{"formula": "Pt3Au(110) surface", "sg": "Pmmm", "case": "d_slab = 9.1 Å", "xc": "HSE06 hybrid DFT", "remark": "doubtful: it includes the strain energy of another functional's geometry", "surface energy per unit area [J/m²]": 1.42}
{"formula": "MnFe(10-10) surface", "sg": "P-3m1", "case": "d_slab = 6.3 Å", "xc": "MEAM (force field)", "surface energy per unit area [J/m²]": 1.75}